DFT results

compound, symmetry, theory, result
Ni7CuZn4, P-1, r2SCAN, magnetic moment 0.12 μB per atom
K3YF7, "Cm, No. 8", r2SCAN, nearest neighbours (Y–F) 2.18 Å; nearest neighbours (K–F) 2.59 Å
Pd3SnSb2, "P2_1/m, No. 11", r2SCAN, unscreened plasma energy of free electrons 4.72 eV; least unscreened plasma energy over polarisations 3.60 eV; lowest plasmon 14.70 eV; plasmonic quality −ε1/ε2 at 633 nm 0.49; sunlight absorbed by an opaque piece 34 %; daylight through a 10 nm film 25 %
Sc3CoNi, Pmmn, r2SCAN, states at the Fermi level 0.29 per eV per atom